Computed values

formula & symmetry & experimental value & functional & calculated E_gap [eV] \\
\hline
aluminum phosphate & #14 & AlPO4 (phase not stated): optical gap = 8.1 eV & hybrid DFT (HSE06) & 7.48 \\
ScMg2Si2 & #65 & - & DFT (r2SCAN) & 0.00 \\
La2PtGe2 & #141 & - & DFT (r2SCAN) & 0.00 \\
LiBe4N3 & #4 & - & DFT (r2SCAN) & 4.46 \\